First-principles data

harmonic transition-state theory on RPBE//rev-vdW-DF2 predicts that the reaction SiH2Cl2* → SiH2Cl* + Cl* on Si-terminated CoSi2(111) precovered with 3.4 (EtCp) per nm² (1.49 nm² cell) (remark: the layer rearranges into a lower form than its reference; the layer has a lower arrangement that the search missed; only an estimate, as no saddle converged) has a log10 k_b (s⁻¹ per site, unit coverages) at 300 °C of 2.4.
harmonic transition-state theory on optB88-vdW//rev-vdW-DF2 predicts that the Si3H8* + F* → SiH3SiH2SiH2* + HF* reaction on the tetragonal polymorph of MoSi2, (110) surface, Mo/Si-terminated (remark: the same calculation in rev-vdW-DF2 missed its lab check on barriers; a bond is so stretched that an adsorbate may be little more than its pieces) has a log10 k_b (s⁻¹ per site, unit coverages) at 300 °C of 10.0.
harmonic transition-state theory on rev-vdW-DF2 gives the reaction Ru(cymene)* + O* → Ru(cyclo[C(C(CH3)2)CHCHC(CH3)CHCH])* + OH* on Ru(0001) (cymene: p-cymene) (remark: this method missed its lab check on barriers; an adsorbate's ring lies on the surface, and has nearly left its metal; the barrier may be too low, as DFT didn't follow the whole path) a log10 k_b (s⁻¹ per site, unit coverages) at 300 °C of 3.2.
harmonic transition-state theory on rev-vdW-DF2 predicts that the reaction Al(C2H5)2(Cp)* → Al(C2H5)2* + (Cp)* on Al/Cu-terminated η2-CuAl(001) (axes b < c < a) (remark: this method missed its lab check on barriers) has a log10 k_b (s⁻¹ per site, unit coverages) at 300 °C of 6.6 and a log10 of the reactive sticking probability at 300 °C of 0.0.
harmonic transition-state theory on RPBE//rev-vdW-DF2 predicts that the reaction Rh(CH2CHCH2)* → Rh* + CH2CHCH2* on Al/Rh-terminated RhAl(110) precovered with 3.0 Cl per nm² (1.01 nm² cell) (remark: DFT didn't follow the whole path) has a log10 k_b (s⁻¹ per site, unit coverages) at 300 °C of 5.3.
harmonic transition-state theory on RPBE//rev-vdW-DF2 predicts that SiH2I2* → SiHI2* + H* on NiSi(111) (Ni/Si-terminated) with 0.6 nm⁻² of preadsorbed 1,4-diisopropyl-1,4-diazabutadiene (1.54 nm² cell, iPr-dad: 1,4-diisopropyl-1,4-diazabutadiene) (remark: a lower path, on which other bonds change too, may exist; further bonds break past the saddle) has a log10 k_b (s⁻¹ per site, unit coverages) at 300 °C of -0.8 and a log₁₀ of the reaction probability per gas-surface collision at 300 °C, without blocking by the layer of -9.6.
harmonic transition-state theory on optB88-vdW//rev-vdW-DF2 predicts that the surface step Rh(hfac)* + O* → Rh* + CF3C(O)2CHC(CF3)O* on Rh(100) (hfac: hexafluoroacetylacetonate) (remark: the same calculation in rev-vdW-DF2 missed its lab check on barriers; the saddle is only one stage's, and another may be higher; the barrier may be too low, as DFT didn't follow the whole path; the barrier may be far too high, as the path may not begin at the reactant's lowest pose; DFT didn't follow the whole path) has a log10 k_b (s⁻¹ per site, unit coverages) at 300 °C of 5.8.
harmonic transition-state theory on RPBE//rev-vdW-DF2 gives Al(CH3)3* dissociation to Al(CH3)2* and CH3* on Al–Co-terminated CoAl(110) with an adlayer of 14.3 Al atoms nm⁻² (0.91 nm² cell) (remark: an adsorbed state may be short-lived; no saddle, as the path falls straight to the products; DFT didn't follow the whole path) a log10 k_b (s⁻¹ per site, unit coverages) at 300 °C of 7.5.